compound & space group & system & method & remark & result \\
\hline
InGaZnO4 (amorphous, quench rate = 3 K/ps) & - & Ga atom (bonded to 4 O; 3.33 Å from the defect) at interstitial H (charge -1; as H on metal; nearest metals Zn at 1.7 Å, In at 1.8 Å, In at 2.8 Å, Ga at 3.3 Å and Zn at 3.5 Å) & DFT (r2SCAN) & not checked against measurements; a learned potential made the glass; usually not the lowest form at this charge; without the cell's charged background, about 0.2 eV higher per unit of positive charge; with the core hole its sign may differ & initial-state gallium 1s core-electron binding energy minus its mean value in the film without defects -0.20 eV; initial-state Ga 1s core-level shift (CLS) from the same atom's binding energy in the pristine structure 0.08 eV \\
(0001) surface of ruthenium, initially bare, with 5.3 chlorine atoms added per square nanometer & - & recoil ejection of Cl from the surface, momentum imparted along the outward normal to the topmost atom, Cl, held to the surface by 3 Cl-Ru bonds, 0.76 nm² surface cell at 0 K & r2SCAN+rVV10 on r2SCAN geometries & the same calculation in r2SCAN missed its lab check on differences between elements' cohesive energies & rigid dissociation energy for loss of neutral Cl (no atoms relaxed) 4.12 eV \\
amorphous oxide of In and Zn in the atomic ratio 1:1 & - & O atom (neighbours Zn at 1.92 Å (which has 4 O), In at 2.15 Å (6 O), In at 2.18 Å (6 O), In at 2.26 Å (6 O)), defect-free, melt-quenched sample 4, broadened by 1 eV, energy scale aligned to the experimental peak of ZnO & r2SCAN with half a core hole & not checked against measurements; a learned potential made the glass & σ_peak (O K-edge absorption, 1st of 3 peaks) 1.05 Mb; O K-edge XAS intensity at the top of peak 2 of 3 (as a cross section) 0.80 Mb; O K-edge absorption cross section at the 3rd of 3 peaks 0.77 Mb \\
amorphous Ga2O3 & - & O atom (bonded to 3 Ga; 3.90 Å from the defect) at an O vacancy (charge +2; the missing O was bonded to 3 Ga; nearest metals Ga at 2.1 Å, Ga at 2.1 Å, Ga at 2.3 Å, Ga at 2.7 Å and Ga at 3.1 Å) & HSE06 on r2SCAN geometries & such values missed their lab check; a learned potential made the glass & oxygen-17 quadrupolar coupling C_Q 5.71 MHz \\
trigonal Te & - & P in an interstitial position & hybrid DFT (HSE06) & a lower state may be missing; this method missed its lab check & most positive thermodynamically stable charge state 1 e; lower limit of the stable charge states -1 e \\
reaction AlH3Cl* + RuCl3* → RuHCl3* + AlH2Cl* on the Al-terminated RuAl(100) surface & - & - & rev-vdW-DF2 & this method puts whole depositions too far uphill; a bond is so stretched that an adsorbate may be little more than its pieces & reaction energy for separately adsorbed reactants and products -0.23 eV \\
the gas-phase reaction AlMe2(NCO) → AlMe2 + NCO & - & - & ωB97M-V//PBE0-D3(BJ) & not checked against measurements & bond dissociation enthalpy at 298 K 535.4 kJ/mol; ΔG_rxn at 298 K and 1 bar 489 kJ/mol; ΔG_rxn at 500 K and 1 bar 455 kJ/mol; ΔG_rxn at 700 K and 1 bar 421 kJ/mol \\
gaseous Zn4(dmae)4(Et)4 & - & from the crystal with space group P21/c, 4 formula units per primitive cell, an ordered model of a disordered crystal & rev-vdW-DF2 & - & permanent dipole moment 0.06 D; mean distance between bonded zinc and oxygen atoms 2.009 Å; mean distance between bonded zinc and carbon atoms 1.980 Å; mean distance between bonded zinc and nitrogen atoms 2.256 Å \\
non-crystalline In–Ga–Zn oxide with [In]:[Ga]:[Zn] = 2:1:1 & - & nearest metal to an H on metal at an O vacancy holding one H (charge +1) & HSE06 ΔSCF on r2SCAN geometries & not checked against measurements; a learned potential made the glass & 1σ of the Ga 2p CLS (N = 7 sites with Ga as that atom) 0.22 eV \\
the gas-phase ion-pair formation e⁻ + SiHBr2 → SiBr2⁺ + H⁻ + e⁻ & - & - & r2SCAN-D4//ωB97X-D3(BJ) & not checked against measurements & 0 K thermochemical threshold energy 10.53 eV \\
monoclinic HfO2 & P21/c & F on O's site, charge -1, on the O site with 3 Hf at 2.04 to 2.14 Å, atom: Hf with 6 O at 2.07 to 2.28 Å and 1 F at 2.24 Å, 2.2 Å from the defect & PBEsol ΔSCF on r2SCAN geometries & such values missed their lab check, which had only other elements; the frozen core may make Hf's shifts 10 to 20% too large; less sure, as charge may have moved towards the hole & Hf 4f core-electron binding energy shift (ΔCEBE) relative to the pristine lattice -1.47 eV \\
the gas-phase dissociative electron attachment e⁻ + BH2(NH2) → BH2 + NH2⁻ & - & - & PBE0-D3(BJ)//ωB97X-D3(BJ) & not checked against measurements & 0 K thermochemical threshold energy 5.41 eV \\